Calculated properties

With r2SCAN meta-GGA, we obtain for an O vacancy near the interface of amorphous Al2O3 on β-Ga2O3(-201) (1.1 Å into the amorphous Al2O3 from interface 1) (remark: one site in one model; a metastable level in HSE06; the same calculation in HSE06 missed its lab check) a (+1/0) charge-state transition level above the valence-band edge of β-Ga2O3 of 2.52 eV.